Relaxed structures from a DFT study of Ga on As's site near the interface of Al2O3 on As-terminated GaAs(001)

They can include metastable forms and reference structures, such as a clean host or a free molecule. Learned potentials proposed many of the starting structures, and made any amorphous part.

A periodic cell (Al112As111Ga97H8O156, charge +1, net moment 1 μB), relaxed in HSE06:
484
Lattice="11.3358 11.3358 0 -11.3358 11.3358 0 -0.0883 -0.3394 31.3893" pbc="T T T"
As -1.703 3.481 0.031
As -1.705 14.813 0.029
As 1.112 17.853 0.247
As 1.114 6.522 0.258
As -3.797 7.339 0.311
As -7.721 14.869 0.265
As 3.623 14.86 0.254
As -3.799 18.668 0.302
As -10.472 11.75 0.376
As 0.861 11.749 0.377
H 0.04 5.471 0.502
H 0.041 16.8 0.495
As -1.013 21.368 0.546
As -1.018 10.035 0.555
As -6.478 10.164 0.736
As 4.853 10.165 0.729
As -4.776 11.935 0.912
As 6.558 11.934 0.902
Ga -2.756 5.3 1.382
Ga -2.757 16.632 1.377
Ga -0.169 2.54 1.621
Ga -0.174 13.873 1.619
Ga 2.705 5.288 1.689
Ga -5.963 14.026 1.741
Ga 5.379 14.027 1.736
Ga 2.705 16.613 1.674
Ga 0.039 8.078 1.794
Ga 0.038 19.408 1.784
Ga -5.443 8.19 1.877
Ga 5.891 8.191 1.862
Ga -8.584 11.029 1.874
Ga 2.752 11.035 1.872
Ga -2.769 10.952 2.074
Ga 8.568 10.952 2.057
As 4.229 6.763 3.035
As -4.269 15.325 2.987
As 7.071 15.324 2.987
As 4.234 18.076 3.031
As -1.495 6.694 3.113
As 1.324 15.196 3.143
As -1.495 18.024 3.103
As 1.328 3.863 3.159
As 1.436 9.5 3.24
As 1.438 20.822 3.231
As -7.217 12.515 3.276
As -1.411 12.513 3.292
As 4.123 12.517 3.269
As 9.926 12.51 3.277
As 7.139 9.551 3.436
As -4.203 9.556 3.458
Ga -0.068 16.633 4.545
Ga -5.683 16.692 4.478
Ga 5.647 16.672 4.49
Ga -0.065 5.307 4.555
Ga 2.868 8.094 4.611
Ga -0.003 10.988 4.624
Ga 5.601 11.054 4.644
Ga -2.942 13.927 4.572
Ga 8.401 13.919 4.564
Ga 2.86 19.398 4.596
Ga -0.013 22.308 4.603
Ga -2.787 8.058 4.712
Ga -5.752 11.055 4.67
Ga -8.622 13.879 4.696
Ga 2.71 13.888 4.679
Ga -2.787 19.392 4.696
As -1.487 3.938 6.024
As -4.309 6.695 6.041
As 1.389 6.705 5.996
As -7.153 9.559 6.027
As 4.215 9.58 6.032
As -4.315 12.487 6.048
As 7.045 12.467 6.021
As -7.098 15.313 5.985
As -1.485 15.272 6.024
As 4.225 15.297 5.993
As -4.305 18.037 6.035
As 1.388 18.017 5.99
As -1.404 20.89 6.045
As -1.406 9.567 6.055
As -9.976 12.374 6.068
As 1.369 12.404 6.078
Ga -0.095 2.454 7.42
Ga 2.842 5.364 7.435
Ga -5.714 8.162 7.434
Ga 0.02 8.152 7.44
Ga 5.652 8.179 7.436
Ga -2.861 11.025 7.421
Ga 8.469 10.996 7.414
Ga -0.071 13.832 7.448
Ga 5.618 13.87 7.431
Ga -0.014 19.436 7.424
Ga -2.891 5.311 7.477
Ga -8.618 10.908 7.511
Ga 2.807 10.993 7.476
Ga -5.678 13.983 7.494
Ga -2.856 16.681 7.466
Ga 2.804 16.661 7.456
Ga -6.96 12.256 8.638
As 1.368 3.913 8.802
As -1.442 6.757 8.84
As -4.278 9.588 8.842
As 4.223 6.787 8.875
As 1.396 9.56 8.883
As 7.065 9.589 8.86
As -1.462 12.415 8.884
As 4.234 12.435 8.861
As 9.855 12.406 8.879
As 1.375 15.233 8.863
As 7.033 15.241 8.89
As -4.238 15.304 8.908
As -1.439 18.083 8.865
As 4.215 18.095 8.874
As 1.335 20.819 8.887
Ga -0.059 5.34 10.288
Ga -2.848 8.157 10.295
Ga 2.81 8.179 10.322
Ga -0.039 10.969 10.284
Ga 5.664 11.033 10.282
Ga -2.859 13.842 10.312
Ga 2.803 13.83 10.291
Ga 8.442 13.823 10.307
Ga -5.665 16.738 10.273
Ga -0.041 16.652 10.283
Ga 5.635 16.687 10.291
Ga -2.852 19.5 10.281
Ga 2.794 19.475 10.317
Ga -0.077 22.268 10.252
Ga -5.597 10.972 10.399
Ga 2.576 2.743 10.53
As -1.498 3.947 11.702
As -4.251 6.736 11.719
As 1.389 6.716 11.709
As -7.113 9.591 11.705
As -1.468 9.571 11.729
As 4.236 9.627 11.692
As -9.944 12.317 11.668
As 1.388 12.379 11.676
As -7.053 15.309 11.714
As -1.489 15.292 11.726
As 4.225 15.279 11.698
As 1.382 18.037 11.724
As -4.244 18.095 11.74
As -1.477 20.903 11.741
As -4.215 12.423 11.783
As 7.079 12.406 11.757
Ga -0.094 2.461 13.02
Ga -0.08 13.791 13.023
Ga -0.079 8.093 13.114
Ga -5.636 8.205 13.092
Ga 5.689 8.244 13.078
Ga 2.83 11.023 13.144
Ga -5.633 13.891 13.142
Ga 5.68 13.908 13.108
Ga -0.08 19.421 13.112
Ga -2.891 5.333 13.248
Ga 2.797 5.344 13.186
Ga -8.478 11 13.174
Ga -2.819 10.972 13.249
Ga 8.483 10.983 13.222
Ga 2.804 16.643 13.168
Ga -2.887 16.674 13.252
As 1.368 3.772 14.431
As 1.362 15.11 14.445
As 4.307 6.828 14.499
As 1.376 9.508 14.456
As -7.081 12.533 14.508
As 4.249 12.536 14.494
As 4.295 18.142 14.499
As 1.376 20.834 14.462
As -4.299 9.545 14.629
As 7.032 9.555 14.633
As -1.374 12.435 14.565
As 9.959 12.418 14.552
As -1.435 6.736 14.665
As -4.293 15.236 14.701
As 7.038 15.227 14.685
As -1.434 18.076 14.677
Ga -0.112 5.045 15.901
Ga 2.828 8.189 15.903
Ga 0.111 10.969 15.929
Ga -5.672 11.136 15.927
Ga 5.657 11.152 15.917
Ga -0.113 16.378 15.91
Ga 2.835 19.514 15.907
Ga 0.115 22.302 15.927
Ga -8.546 13.841 16.012
Ga 2.792 13.838 16.007
Ga -5.843 16.662 16.037
Ga 5.498 16.653 16.033
Ga -2.795 8.226 16.145
Ga -2.798 13.768 16.109
Ga 8.538 13.775 16.096
Ga -2.799 19.573 16.14
As 1.925 6.08 16.984
As 1.931 17.41 16.991
As -7.648 10.207 17.154
As -1.791 10.179 17.154
As 3.689 10.211 17.152
As 9.544 10.19 17.154
As 3.677 4.38 17.436
As -9.464 11.935 17.404
As 1.87 11.935 17.408
As 3.685 15.708 17.438
As -1.192 3.591 17.503
As -4.273 6.676 17.516
As -1.198 14.929 17.515
As -4.274 18.019 17.517
As -4.299 12.363 17.565
As 7.036 12.374 17.557
H -5.395 13.446 17.743
H 5.945 13.461 17.736
H 1.459 6.358 18.393
H 1.477 17.692 18.403
Al -2.622 5.201 18.594
Al -2.628 16.54 18.598
Al -1.308 9.841 19.422
Al -1.308 21.18 19.422
Al -7.105 10.253 19.506
Al 4.233 10.252 19.504
O -1.593 6.107 19.701
Al -4.947 7.384 19.732
Al 6.389 7.385 19.734
O -1.595 17.445 19.702
O -0.445 8.331 19.951
O -6.284 8.715 20.004
O 5.053 8.715 20.005
O -0.447 19.669 19.951
O -3.139 4.325 20.149
O -2.938 10.127 20.124
O 8.397 10.126 20.122
O -6.033 11.614 20.096
O 5.306 11.614 20.093
O 2.224 7.473 20.243
O -8.772 10.296 20.177
O 2.565 10.294 20.176
O -3.145 15.667 20.154
O 2.224 18.811 20.246
Al -4.068 11.459 20.296
Al 7.267 11.458 20.298
O -8.61 13.312 20.272
O 2.727 13.314 20.271
Al 1.18 9.064 20.4
O 0.059 10.647 20.419
Al -9.857 11.896 20.429
Al 1.479 11.896 20.422
O -5.858 14.574 20.426
O 5.48 14.574 20.426
Al 1.179 20.401 20.401
O 0.059 21.984 20.421
O -6.214 6.248 20.459
O 5.121 6.248 20.459
O 0.26 1.953 20.614
O 0.36 4.622 20.631
O -3.079 12.932 20.566
O 8.258 12.93 20.567
Al -6.894 13.121 20.583
Al 4.443 13.121 20.581
O 0.26 13.289 20.612
O 0.359 15.959 20.631
Al -7.402 7.542 20.709
Al 3.933 7.542 20.708
O 2.844 4.668 20.821
Al 1.553 5.894 20.81
O -3.595 7.741 20.795
O 7.74 7.741 20.797
Al -4.086 14.399 20.816
Al 7.251 14.398 20.815
O 2.844 16.006 20.82
Al 1.552 17.231 20.811
Al -1.445 4.755 20.931
Al -1.746 7.418 20.921
Al -1.446 16.092 20.931
Al -1.746 18.755 20.922
Al 1.533 3.255 20.953
Al 1.533 14.591 20.951
Al 4.594 4.686 21.143
Al 4.594 16.022 21.141
Al -1.35 1.656 21.294
Al -1.35 12.992 21.291
Al -3.464 9.234 21.861
Al 7.87 9.233 21.863
O -1.642 3.265 22.068
O -1.732 8.899 22.144
O -4.129 10.915 22.12
O 7.208 10.915 22.121
O -1.643 14.6 22.067
O -1.732 20.236 22.145
O -1.596 6.053 22.178
O 1.056 9.041 22.172
O -1.595 17.389 22.179
O 1.055 20.378 22.173
O -9.558 11.949 22.291
O 1.779 11.949 22.287
O 4.402 13.029 22.349
O -7.57 7.718 22.441
O 3.765 7.717 22.441
Al -0.405 10.118 22.387
O -6.935 13.03 22.351
Al -0.406 21.454 22.389
O 1.331 6.36 22.522
O -1.189 11.735 22.5
O 10.148 11.736 22.503
O 1.33 17.696 22.523
O -4.325 14.239 22.591
O 7.013 14.24 22.59
O 1.477 3.434 22.896
O -7.192 10.238 22.949
O 4.144 10.238 22.948
O 1.478 14.771 22.894
O -6.483 15.852 22.857
O 4.853 15.853 22.856
Al 2.074 7.908 23.019
Al -7.926 11.722 23.029
Al 3.41 11.722 23.026
Al 2.074 19.244 23.02
O -4.654 8.522 23.167
O 6.68 8.521 23.168
Al -6.395 8.808 23.27
Al 4.94 8.807 23.271
Al -2.767 3.059 23.417
Al -5.885 13.944 23.443
Al 5.452 13.944 23.441
Al -2.767 14.394 23.416
Al 1.346 1.79 23.577
Al 1.346 13.125 23.572
Al 1.311 5.049 23.711
Al -3.817 11.559 23.748
Al 7.52 11.559 23.749
Al 1.311 16.385 23.711
Al -1.799 5.93 23.902
Al -1.799 17.264 23.904
O -0.131 10.324 24.189
O -2.694 12.881 24.229
O 8.643 12.881 24.23
O -0.13 21.661 24.191
O -2.846 4.507 24.365
O -5.317 12.269 24.362
O 6.02 12.27 24.36
O -2.847 15.842 24.363
O -2.579 7.389 24.458
Al -1.286 11.741 24.533
Al 10.051 11.741 24.536
O -8.591 12.464 24.499
O 2.742 12.464 24.496
O -2.58 18.724 24.458
O -0.029 1.792 24.619
Al 4.606 5.049 24.591
O 2.765 5.593 24.589
O -2.675 10.414 24.56
O 8.662 10.414 24.56
O -0.03 13.128 24.613
Al 4.607 16.385 24.589
O 2.765 16.929 24.588
O -0.237 5.359 24.652
O 2.062 8.48 24.672
O -0.237 16.693 24.653
O 2.063 19.816 24.672
Al -4.592 7.666 24.817
Al 6.743 7.664 24.817
O -6.403 8.243 24.939
O 4.931 8.241 24.939
O 4.969 14.653 24.949
O -5.048 5.934 25.017
O -6.369 14.652 24.95
O -5.05 17.269 25.018
Al -2.214 8.887 25.335
Al -2.215 20.222 25.335
Al 0.782 9.516 25.397
Al 0.783 20.852 25.398
Al -3.837 4.892 25.831
Al -7.848 9.003 25.803
Al 3.486 9.003 25.803
Al -3.839 16.226 25.831
O -7.086 10.596 25.947
O 4.25 10.596 25.942
Al -5.724 11.7 25.993
Al 5.611 11.701 25.991
Al -8.476 11.875 26.183
Al 2.859 11.876 26.181
O -3.755 8.515 26.262
O 7.579 8.516 26.26
O -0.603 8.748 26.288
O -0.604 20.084 26.288
Al -0.013 1.975 26.399
Al 2.739 6.027 26.375
O -9.417 10.339 26.392
O 1.919 10.339 26.391
Al -0.013 13.312 26.391
Al 2.741 17.363 26.375
O 4.153 5.032 26.48
Al -0.51 5.113 26.485
O -1.028 11.847 26.505
O 10.307 11.846 26.506
Al -0.51 16.448 26.489
O 4.156 16.369 26.477
O -2.343 5.609 26.602
O -2.345 16.943 26.599
Al -6.596 14.718 26.723
Al 4.741 14.719 26.722
O 1.714 1.861 26.819
O -6.873 12.849 26.833
O 4.461 12.849 26.829
O 1.711 13.196 26.818
O -4.351 11.391 26.924
O 6.984 11.39 26.921
O -0.711 3.46 26.97
O 1.143 5.608 26.953
O 3.171 7.678 26.96
O -0.71 14.793 26.971
O -4.777 15.171 26.96
O 6.56 15.172 26.959
O 1.145 16.942 26.953
O 3.173 19.014 26.96
Al -3.613 8.397 27.986
Al 7.719 8.397 27.985
Al -0.214 8.683 28.104
Al -0.216 20.018 28.104
Al -1.001 11.647 28.274
Al 10.333 11.646 28.274
Al -2.5 5.644 28.378
O -7.565 14.485 28.417
O 3.777 14.488 28.412
Al -2.502 16.981 28.375
O -3.902 6.735 28.493
O -3.906 18.069 28.487
Al 1.734 2.355 28.561
O -0.78 5.507 28.645
O -1.921 8.602 28.617
Al -4.391 11.464 28.636
Al 6.943 11.465 28.633
Al 1.727 13.688 28.56
O -0.781 16.843 28.639
O -1.925 19.936 28.615
O -0.123 1.765 28.72
O 1.044 7.616 28.675
O 0.199 10.337 28.665
Al -6.882 12.729 28.735
Al 4.453 12.732 28.733
O -0.123 13.1 28.726
Al -4.523 14.906 28.73
Al 6.814 14.907 28.73
O 1.044 18.952 28.672
O 0.197 21.672 28.665
Al 2.962 7.708 28.752
Al 2.962 19.043 28.751
O -2.854 4.019 28.879
Al 1.054 5.735 28.882
O -2.856 15.357 28.879
Al 1.055 17.071 28.882
Al -0.777 3.534 29.049
O -6.189 11.093 28.996
O 5.145 11.095 28.989
O -5.096 13.262 28.982
O 6.241 13.263 28.98
Al -0.778 14.869 29.048
O 1.075 3.892 29.132
O 2.914 5.898 29.063
O -2.529 11.346 29.108
O 8.804 11.346 29.106
O -8.665 12.225 29.066
O 2.67 12.227 29.065
O 1.075 15.228 29.132
O 2.917 17.234 29.06
O -4.219 9.533 29.213
O 7.113 9.532 29.211
O -6.494 7.793 29.29
O 4.841 7.791 29.286
O -8.395 9.427 29.374
O 2.943 9.428 29.371
O -5.67 16.196 29.397
O 5.67 16.199 29.398
Al -9.582 10.748 29.549
Al 1.756 10.748 29.55
Al 3.907 4.49 29.621
Al 3.911 15.827 29.616
Al -5.226 6.575 29.737
Al 6.107 6.572 29.731
Al -6.584 9.546 29.735
Al 4.756 9.546 29.729
Al 8.798 9.726 29.947
Al -2.535 9.727 29.95
H -4.486 11.772 30.848
H 6.841 11.772 30.837

A periodic cell (Al112As111Ga97H8O156), relaxed in HSE06:
484
Lattice="11.3358 11.3358 0 -11.3358 11.3358 0 -0.0883 -0.3394 31.3893" pbc="T T T"
As -1.71 3.486 0.022
As -1.707 14.814 0.025
As 1.1 6.524 0.246
As 1.11 17.849 0.244
As -3.8 7.343 0.307
As -7.721 14.871 0.259
As 3.621 14.861 0.253
As -3.797 18.673 0.298
As -10.475 11.753 0.376
As 0.857 11.752 0.373
H 0.029 5.473 0.496
H 0.039 16.796 0.491
As -1.013 21.368 0.544
As -1.021 10.038 0.553
As -6.483 10.164 0.737
As 4.848 10.176 0.723
As -4.78 11.935 0.911
As 6.554 11.941 0.896
Ga -2.762 5.303 1.383
Ga -2.761 16.631 1.382
Ga -0.179 2.547 1.616
Ga -0.18 13.876 1.623
Ga 2.697 5.293 1.677
Ga -5.968 14.026 1.746
Ga 5.375 14.03 1.742
Ga 2.704 16.614 1.677
Ga 0.032 8.08 1.792
Ga 0.04 19.406 1.785
Ga -5.446 8.191 1.879
Ga 5.887 8.203 1.852
Ga -8.587 11.033 1.878
Ga 2.744 11.037 1.874
Ga 8.56 10.953 2.048
Ga -2.773 10.952 2.078
As 4.223 6.778 3.013
As -4.27 15.325 2.984
As 7.066 15.33 2.991
As 4.23 18.079 3.032
As 1.317 3.87 3.143
As -1.502 6.698 3.111
As 1.32 15.198 3.144
As -1.495 18.023 3.103
As 1.428 9.502 3.24
As 1.435 20.822 3.231
As -7.219 12.515 3.278
As -1.416 12.516 3.292
As 4.118 12.518 3.271
As 9.911 12.513 3.263
As 7.138 9.552 3.432
As -4.207 9.557 3.458
Ga -5.692 16.709 4.457
Ga 5.644 16.681 4.5
Ga -0.07 5.309 4.552
Ga 2.863 8.093 4.608
Ga -0.016 10.987 4.63
Ga 5.6 11.052 4.646
Ga -2.955 13.916 4.586
Ga 8.398 13.921 4.565
Ga -0.07 16.634 4.554
Ga 2.868 19.41 4.608
Ga -0.026 22.315 4.59
Ga -2.793 8.061 4.717
Ga -5.75 11.056 4.684
Ga -8.635 13.891 4.685
Ga 2.706 13.888 4.685
Ga -2.788 19.392 4.701
As -7.106 15.344 5.94
As -1.492 3.941 6.024
As 1.38 6.71 5.995
As -7.159 9.57 6.039
As 4.212 9.577 6.032
As -9.996 12.377 6.037
As 7.044 12.465 6.022
As -1.49 15.269 6.025
As 4.222 15.298 5.997
As -4.305 18.031 6.03
As 1.389 18.021 5.992
As -1.4 20.889 6.043
As -4.317 6.705 6.051
As -1.423 9.574 6.066
As 1.363 12.402 6.08
As -4.333 12.499 6.063
Ga -0.092 2.452 7.411
Ga 2.84 5.361 7.422
Ga 0.007 8.152 7.441
Ga 5.652 8.171 7.435
Ga -2.898 11.015 7.444
Ga 8.474 10.993 7.415
Ga 5.618 13.87 7.434
Ga 0 19.447 7.437
Ga -2.892 5.317 7.478
Ga -5.705 8.19 7.457
Ga -8.59 10.998 7.504
Ga 2.803 10.988 7.478
Ga -0.082 13.827 7.455
Ga -5.789 13.969 7.478
Ga -2.87 16.665 7.478
Ga 2.805 16.667 7.464
Ga -6.952 12.267 8.704
As 1.381 3.898 8.799
As -1.439 6.75 8.85
As 4.224 6.776 8.873
As -4.297 9.6 8.897
As 1.391 9.555 8.885
As 7.067 9.583 8.859
As -1.474 12.409 8.889
As 4.232 12.431 8.862
As 9.864 12.402 8.878
As 1.373 15.231 8.864
As 7.034 15.24 8.893
As -4.268 15.268 8.881
As -1.438 18.079 8.859
As 4.217 18.101 8.879
As 1.368 20.842 8.866
Ga -0.058 22.257 10.244
Ga -0.048 5.324 10.279
Ga -2.859 8.161 10.287
Ga 2.81 8.168 10.317
Ga -0.05 10.962 10.287
Ga 5.666 11.027 10.28
Ga -2.891 13.824 10.319
Ga 2.8 13.827 10.293
Ga 8.449 13.819 10.304
Ga -0.045 16.649 10.287
Ga -5.655 16.716 10.264
Ga 5.637 16.69 10.296
Ga -2.846 19.492 10.282
Ga 2.805 19.496 10.327
Ga -5.707 11.068 10.374
Ga 2.601 2.719 10.52
As -1.486 3.934 11.704
As -4.242 6.725 11.729
As 1.395 6.702 11.709
As -7.077 9.563 11.729
As -1.467 9.558 11.737
As 4.238 9.617 11.69
As -9.929 12.302 11.672
As 1.386 12.372 11.678
As -7.039 15.292 11.719
As -1.498 15.28 11.719
As 4.226 15.273 11.701
As 1.386 18.036 11.719
As -4.242 18.083 11.737
As -1.468 20.897 11.738
As -4.205 12.381 11.803
As 7.082 12.401 11.756
Ga -0.08 2.443 13.016
Ga -0.087 13.783 13.024
Ga -0.075 8.081 13.111
Ga -5.638 8.185 13.107
Ga 5.692 8.232 13.074
Ga 2.831 11.013 13.142
Ga -5.609 13.866 13.14
Ga 5.683 13.901 13.109
Ga -0.075 19.413 13.113
Ga -2.885 5.321 13.247
Ga 2.808 5.325 13.18
Ga -8.459 10.966 13.17
Ga 8.491 10.976 13.218
Ga 2.803 16.641 13.169
Ga -2.812 10.971 13.259
Ga -2.883 16.662 13.252
As 1.374 3.76 14.434
As 1.362 15.101 14.445
As 4.311 6.815 14.5
As 1.381 9.496 14.459
As -7.075 12.518 14.509
As 4.252 12.525 14.495
As 4.3 18.119 14.517
As 1.377 20.822 14.472
As -4.291 9.529 14.637
As 7.037 9.547 14.63
As -1.359 12.422 14.581
As 9.964 12.411 14.554
As -1.429 6.723 14.669
As -4.288 15.224 14.708
As 7.042 15.214 14.692
As -1.431 18.065 14.679
Ga -0.107 5.033 15.903
Ga 2.833 8.175 15.902
Ga 0.123 10.961 15.936
Ga -5.668 11.12 15.928
Ga 5.66 11.139 15.918
Ga -0.109 16.368 15.915
Ga 2.836 19.497 15.913
Ga 0.115 22.291 15.93
Ga -8.536 13.827 16.01
Ga 2.793 13.827 16.006
Ga -5.837 16.65 16.036
Ga 5.493 16.63 16.045
Ga -2.795 8.216 16.144
Ga -2.789 13.758 16.116
Ga 8.543 13.765 16.1
Ga -2.795 19.565 16.136
As 1.933 6.065 16.989
As 1.935 17.39 17.007
As -7.649 10.194 17.158
As -1.783 10.166 17.155
As 3.695 10.197 17.156
As 9.543 10.183 17.155
As 3.685 4.366 17.438
As -9.463 11.926 17.411
As 1.881 11.923 17.415
As -1.192 3.586 17.511
As -4.274 6.667 17.521
As -1.198 14.927 17.527
As 3.684 15.683 17.453
As -4.275 18.018 17.519
As -4.293 12.347 17.572
As 7.039 12.36 17.563
H 5.947 13.446 17.749
H -5.388 13.428 17.76
H 1.467 6.34 18.399
H 1.468 17.658 18.42
Al -2.621 5.2 18.597
Al -2.628 16.542 18.599
Al -1.302 9.837 19.421
Al -1.304 21.177 19.42
Al -7.103 10.251 19.506
Al 4.235 10.25 19.505
O -1.593 6.107 19.705
Al -4.942 7.382 19.733
Al 6.392 7.385 19.735
O -1.595 17.447 19.704
O -0.44 8.328 19.959
O -6.279 8.716 20.01
O 5.057 8.716 20.013
O -0.442 19.668 19.956
O -2.931 10.126 20.127
O 8.403 10.126 20.125
O -6.035 11.613 20.097
O 5.304 11.614 20.094
O -3.139 4.327 20.155
O 2.228 7.474 20.247
O -8.769 10.296 20.184
O 2.57 10.293 20.183
O -3.147 15.672 20.16
O 2.228 18.815 20.249
Al -4.064 11.461 20.279
Al 7.271 11.46 20.283
O -8.609 13.316 20.274
O 2.727 13.316 20.274
Al 1.184 9.065 20.404
O 0.062 10.646 20.422
Al -9.856 11.897 20.421
Al 1.481 11.897 20.417
O -5.857 14.573 20.428
O 5.481 14.574 20.427
Al 1.183 20.402 20.403
O 0.06 21.984 20.422
O -6.212 6.248 20.462
O 5.123 6.248 20.462
O 0.261 1.954 20.613
O 0.361 4.623 20.634
O -3.075 12.934 20.566
O 8.261 12.931 20.567
Al -6.894 13.12 20.582
Al 4.443 13.12 20.579
O 0.262 13.289 20.612
O 0.359 15.96 20.634
Al -7.398 7.543 20.711
Al 3.936 7.542 20.711
O 2.845 4.67 20.823
Al 1.553 5.896 20.81
O -3.593 7.742 20.798
O 7.742 7.742 20.8
Al -4.086 14.399 20.816
Al 7.251 14.397 20.815
O 2.844 16.007 20.822
Al 1.552 17.233 20.807
Al -1.445 4.755 20.933
Al -1.745 7.417 20.925
Al -1.446 16.093 20.931
Al -1.745 18.756 20.925
Al 1.534 3.256 20.954
Al 1.533 14.592 20.952
Al 4.595 4.686 21.141
Al 4.594 16.021 21.139
Al -1.349 1.657 21.292
Al -1.349 12.994 21.29
Al -3.462 9.24 21.857
Al 7.873 9.238 21.86
O -1.64 3.264 22.07
O -1.73 8.9 22.148
O -4.128 10.92 22.114
O 7.208 10.919 22.116
O -1.641 14.601 22.068
O -1.731 20.237 22.148
O -1.594 6.052 22.182
O 1.058 9.043 22.176
O -1.594 17.39 22.181
O 1.057 20.38 22.176
O -9.56 11.952 22.29
O 1.777 11.95 22.287
O 4.402 13.029 22.349
O -7.568 7.718 22.444
O 3.767 7.717 22.444
Al -0.403 10.12 22.385
O -6.935 13.03 22.351
Al -0.404 21.456 22.387
O 1.33 6.361 22.523
O -1.188 11.737 22.501
O 10.148 11.737 22.503
O 1.331 17.697 22.521
O -4.324 14.238 22.591
O 7.013 14.239 22.59
O 1.476 3.437 22.898
O 1.477 14.772 22.896
O -6.482 15.853 22.856
O 4.853 15.851 22.854
Al 2.076 7.908 23.021
O -7.197 10.239 22.957
O 4.141 10.239 22.954
Al -7.929 11.724 23.027
Al 3.408 11.723 23.024
Al 2.076 19.245 23.019
O -4.654 8.527 23.167
O 6.682 8.526 23.168
Al -6.394 8.811 23.271
Al 4.942 8.81 23.271
Al -2.767 3.059 23.416
Al -5.884 13.944 23.442
Al 5.451 13.945 23.439
Al -2.766 14.395 23.416
Al 1.344 1.791 23.576
Al 1.345 13.126 23.573
Al 1.309 5.051 23.714
Al -3.817 11.561 23.743
Al 7.519 11.561 23.745
Al 1.31 16.387 23.71
Al -1.798 5.93 23.907
Al -1.798 17.265 23.905
O -0.131 10.326 24.189
O -2.694 12.882 24.228
O 8.642 12.882 24.229
O -0.131 21.662 24.19
O -2.848 4.507 24.362
O -5.315 12.27 24.362
O 6.02 12.271 24.359
O -2.847 15.843 24.363
O -2.581 7.39 24.457
Al -1.286 11.742 24.532
Al 10.05 11.742 24.534
O -8.593 12.467 24.498
O 2.743 12.465 24.496
O -2.58 18.726 24.457
O -0.031 1.793 24.618
Al 4.606 5.05 24.589
O 2.766 5.595 24.587
O -2.676 10.416 24.558
O 8.66 10.416 24.557
O -0.03 13.128 24.615
Al 4.605 16.386 24.587
O 2.765 16.931 24.587
O -0.237 5.362 24.657
O 2.062 8.48 24.673
O -0.236 16.696 24.654
O 2.063 19.816 24.672
Al -4.591 7.668 24.815
Al 6.745 7.667 24.816
O -6.402 8.245 24.939
O 4.933 8.243 24.939
O -6.369 14.653 24.949
O 4.967 14.654 24.947
O -5.05 5.936 25.013
O -5.049 17.271 25.015
Al -2.214 8.889 25.332
Al -2.214 20.225 25.332
Al 0.782 9.517 25.396
Al 0.783 20.852 25.397
Al -3.841 4.892 25.827
Al -7.848 9.006 25.802
Al 3.487 9.005 25.802
Al -3.838 16.228 25.83
O -7.085 10.599 25.948
O 4.251 10.598 25.945
Al -5.723 11.703 25.993
Al 5.612 11.704 25.99
Al -8.476 11.878 26.183
Al 2.86 11.878 26.18
O -3.756 8.519 26.259
O 7.579 8.52 26.257
O -0.604 8.749 26.286
O -0.604 20.085 26.286
Al -0.015 1.977 26.398
Al 2.742 6.03 26.373
O -9.417 10.342 26.388
O 1.92 10.341 26.388
Al -0.014 13.313 26.395
Al 2.741 17.366 26.374
O 4.157 5.036 26.477
Al -0.511 5.118 26.497
O -1.029 11.847 26.504
O 10.306 11.847 26.505
O 4.156 16.372 26.475
Al -0.509 16.452 26.492
O -2.35 5.612 26.595
O -2.346 16.946 26.597
Al -6.596 14.721 26.723
Al 4.739 14.721 26.721
O 1.712 1.864 26.818
O -6.874 12.852 26.831
O 4.461 12.852 26.828
O 1.712 13.199 26.816
O -4.352 11.393 26.927
O 6.987 11.396 26.92
O -0.715 3.461 26.969
O 1.149 5.607 26.953
O 3.174 7.68 26.958
O -0.713 14.796 26.968
O -4.777 15.172 26.958
O 6.558 15.174 26.956
O 1.147 16.944 26.953
O 3.173 19.017 26.959
Al -3.616 8.404 27.984
Al 7.719 8.401 27.982
Al -0.217 8.685 28.103
Al -0.217 20.02 28.103
Al -1.003 11.647 28.273
Al 10.332 11.646 28.273
Al -2.505 5.652 28.371
O -7.564 14.49 28.413
O 3.774 14.491 28.409
Al -2.503 16.985 28.373
O -3.908 6.741 28.487
O -3.909 18.073 28.48
Al 1.73 2.357 28.56
O -0.781 5.516 28.621
O -1.924 8.604 28.614
Al -4.394 11.466 28.639
Al 6.943 11.467 28.632
Al 1.729 13.691 28.558
O -0.781 16.847 28.63
O -1.926 19.939 28.612
O -0.124 1.766 28.716
O 1.045 7.62 28.669
Al 2.963 7.71 28.749
O 0.198 10.339 28.661
Al -6.884 12.734 28.736
Al 4.452 12.735 28.732
O -0.123 13.101 28.716
Al -4.523 14.909 28.729
Al 6.812 14.911 28.727
O 1.044 18.955 28.67
O 0.198 21.674 28.661
Al 2.962 19.047 28.75
O -2.857 4.028 28.872
Al 1.054 5.739 28.883
O -2.857 15.361 28.875
Al 1.055 17.074 28.885
Al -0.782 3.534 29.044
O -6.193 11.097 28.994
O 5.144 11.098 28.984
O -5.097 13.267 28.981
O 6.239 13.267 28.977
Al -0.779 14.87 29.048
O 1.069 3.895 29.128
O 2.915 5.901 29.063
O -2.531 11.348 29.107
O 8.803 11.346 29.105
O -8.667 12.228 29.063
O 2.67 12.228 29.061
O 1.073 15.229 29.128
O 2.917 17.236 29.059
O -4.222 9.537 29.211
O 7.111 9.535 29.207
O -6.496 7.797 29.287
O 4.84 7.796 29.282
O -8.397 9.43 29.371
O 2.941 9.431 29.366
O -5.67 16.201 29.393
O 5.667 16.203 29.394
Al 3.909 4.493 29.62
Al -9.583 10.751 29.553
Al 1.754 10.751 29.55
Al 3.91 15.828 29.617
Al -5.228 6.58 29.735
Al 6.108 6.577 29.729
Al -6.586 9.55 29.737
Al 4.754 9.551 29.726
Al -2.539 9.728 29.952
Al 8.795 9.725 29.95
H -4.485 11.764 30.845
H 6.832 11.789 30.83
